Calculations on KBr2Cl (space group P21/m) with r2SCAN+rVV10 yield a highest vibration at the zone centre, without the longitudinal shift of 249 cm⁻¹, a strongest Raman line between 150 and 450 cm⁻¹ of 249 cm⁻¹, a scattering efficiency of the strongest Raman line between 150 and 450 cm⁻¹ of 67868.1 10⁻⁹ per cm and steradian, a scattering efficiency of all the Raman lines between 150 and 450 cm⁻¹, longitudinal ones aside of 68151.6 10⁻⁹ per cm and steradian and a share of the strongest Raman line between 150 and 450 cm⁻¹ in the spectrum's area of 71 %.